Calculated properties

We ran LC-ωPBE-D3(BJ)/SMD//B3LYP-D4 on the aqueous cleavage of the Mo-O bond of MoO2(OH)-OMoO2OH (a cluster model of MoO3) by HF2⁻ (2 further explicit waters, etchant at 1 mol/L, a path on which the metal first binds the new group) (remark: this method missed its lab check; the metal has fewer neighbors than in many solids, so may react far more easily than its film; the metal may hold too few waters; ωB97M-V's barriers on metals are below measured ones; forms with a further bridge, which can be much lower, were left out) and found that its Gibbs free energy of activation ΔG‡ at 25 °C for the greatest climb from the reactants or any previously reached minimum is 22.9 kJ/mol and its log10 of the Eyring rate constant per bond (s⁻¹) at 25 °C and 1 M etchant is 8.8. We ran DD-r2SCAN on a complex of a Ti atom occupying a Si lattice site and a Mg atom occupying a Si lattice site in β-silicon nitride (P6₃/m, #176) (N↑ − N↓ equivalent to 0 μB at q = 0 and 1 μB at q = -1, higher-lying local minimum at q = -1) (remark: one vibration describes it poorly; from an extrapolated curve; such values missed their lab check) and found that its SHR in charge state 0, from the geometry of charge state -1 is 20. We ran ωB97X-D3(BJ) on the gas-phase oxidative addition TaHCp2 + H2O → TaH2Cp2(OH) (remark: the path may end in a higher isomer of the product) and found that its entropy change of the reaction at 298 K and 1 bar is -167.8 J/(mol K) and its zero-point energy correction to the reaction enthalpy is 9.2 kJ/mol. We ran DFT-PBEsol on the band of the Si-C stretch of CH3 bonded to Si (mixed with the wag of SiH2 bonded to C and Si; one mode per cell) at the reacting site after the step SiH3CH3(g) → SiH2CH3* + H* (at the two atoms of one dimer (bare Si and bare Si)) on clean Si₀.₂₅Ge₀.₇₅(001)-(2×1) surface (cell area 2.5 nm²) (remark: not checked against measurements; the product may have lower forms; rough, from few k-points) and found that its infrared intensity per cell, sum of the two in-plane polarizations is 15 km/mol.